First-principles data

Crystal, Case, Method, Remark, Result
the reaction CCC* → C2* + C* on Al/Co-terminated CoAl(110), -, RPBE//rev-vdW-DF2, not checked against measurements; the program warned about an electronic state, reaction energy (each species adsorbed separately) 0.18 eV
dissociation of adsorbed AlCl₂I into AlClI* and Cl* on Al-terminated NiAl(100), -, rev-vdW-DF2, this method puts whole depositions too far uphill, reaction energy (each species adsorbed separately) -0.05 eV
reaction Al(CH₃)₂Cl₂(a) + Cu(a) → Al(CH₃)Cl₂(a) + Cu(CH₃)(a) on Al/Cu-terminated (001) η2-CuAl (axis setting b < c < a), -, RPBE//rev-vdW-DF2, this method puts whole depositions too far uphill, reaction energy (each species adsorbed separately) -0.54 eV
decomposition step of surface-bound cyclic C(CH₂)CHCHCHCH to cyclic C(CH)CHCHCHCH plus adsorbed H on Hf/N-terminated HfN(100), -, rev-vdW-DF2, not checked against measurements, reaction energy (each species adsorbed separately) 0.88 eV
surface reaction Si₂H₆_ad → SiH₃SiH₂_ad + H_ad on Si-terminated MoSi₂(112) (tetragonal phase) in the presence of 5.6 coadsorbed I per nm², slab cell with a surface area of 1.24 nm², optB88-vdW//rev-vdW-DF2, "not checked against measurements; the surface itself rearranges; the layer rearranges into a higher form than its reference, and a lower one may exist; the search may have missed a lower arrangement of the layer", reaction energy (each species adsorbed separately) 0.11 eV
N₂H₄* → NH₂NH* + H* on Rh(111) with 1.3 hfac ligands per nm² preadsorbed, "1.57 nm² cell, hfac: hexafluoroacetylacetonate", r2SCAN+rVV10//rev-vdW-DF2, not checked against measurements; the slab's lower magnetic state isn't used, reaction energy (each species adsorbed separately) -0.17 eV
Si(100)-(2×1) passivated with one H per dimer atom (two per dimer), "etch step (*Si)2(*SiH)SiCl + Cl2(g) → (*Si)(*SiH)SiCl2 + *SiCl (Cl2 breaking the Si-Si back bond), 1.18 nm² slab cell", r2SCAN+rVV10, not checked against measurements, reaction energy (from the separated reactants to the product) -1.91 eV
the reaction NiCl2* → NiCl* + Cl* on Ni-terminated δ-Ni2Si(100) (axes b < a < c) precovered with 7.6 CH3 per nm², 1.05 nm² cell, optB88-vdW//rev-vdW-DF2, "this method puts whole depositions too far uphill; the surface itself rearranges; the layer rearranges into a higher form than its reference, and a lower one may exist; the search may have missed a lower arrangement of the layer", reaction energy (each species adsorbed separately) -0.73 eV
amorphous La2Hf2O7, "reaction La-O + HF → La-F + H-O of one molecule with one La-O bond, at one 2.39 Å bond picked for a low transition state, with the attacked La bonded to 8 O, and the leaving O to 1 Hf and 2 La at angles of 100° and 115° to the bond", r2SCAN on r2SCAN+rVV10 geometries, the same calculation in r2SCAN+rVV10 missed its lab check on reaction energies; a learned potential made the glass; other bonds change too; the search is unsure in glasses with a metal; the molecule falls apart with no barrier; the attacked bond doesn't fully break; the energy may include a settling of the glass, "reaction energy (from the free gas and the empty glass, negative if favourable) -1.27 eV"
splitting of surface-bound Ir(CH₃C(O)CHC(CH₂)O)(CO)₂ into surface-bound Ir(CO)₂ and CH₃C(O)CHC(CH₂)O on iridium(100), -, RPBE//rev-vdW-DF2, this method puts whole depositions too far uphill, reaction energy (each species adsorbed separately) -0.25 eV
surface step Co(Me-amd)* → Co* + Me-amd* on the Co(0001) surface, "Me-amd: N,N'-dimethylacetamidinate", RPBE//rev-vdW-DF2, this method puts whole depositions too far uphill, reaction energy (each species adsorbed separately) 0.01 eV
Ge(100)(2×1) with two H atoms per dimer (one on each Ge), "etch step (*Ge)2(*GeH)GeF + F2(g) → (*Ge)2GeF2 + *GeHF (F2 breaking the Ge-Ge dimer bond), A_cell = 1.28 nm²", RPBE//r2SCAN+rVV10, not checked against measurements, reaction energy (from the separated reactants to the product) -5.65 eV